Simulation summary

LuBrI2 (P21/m)
functional: DFT-r2SCAN
remark: doubtful
hole mass (harmonic mean over directions): 4.254 m_e